Calculated properties

film of orthorhombic RbO(011) on rhombohedral ferric oxide (01-12)
functional: r2SCAN+rVV10 with HSE06 band edges
valence-band edge of RbO above that of Fe2O3: 1.53 eV
conduction-band edge of RbO above that of Fe2O3: 1.59 eV

tetragonal zinc fluoride (110) contacted by pyrite-type palladium diantimonide (100)
functional: r2SCAN+rVV10 with HSE06 band edges
remark: this method failed a lab check: a barrier's change between two metals on one substrate
Ec − EF at the interface: 2.03 eV
EF − Ev at the interface: 4.12 eV

film of orthorhombic bismuth trifluoride (010) on cubic sodium fluoride (100)
functional: r2SCAN+rVV10 with HSE06 band edges
valence-band edge of BiF3 above that of NaF: 0.235 eV
conduction-band edge of BiF3 above that of NaF: -2.84 eV

film of orthorhombic strontium bismuth tantalate (100) on cubic gallium phosphide (100)
functional: r2SCAN+rVV10 with HSE06 band edges
valence-band edge of SrBi2Ta2O9 above that of GaP: -2.32 eV
conduction-band edge of SrBi2Ta2O9 above that of GaP: -0.793 eV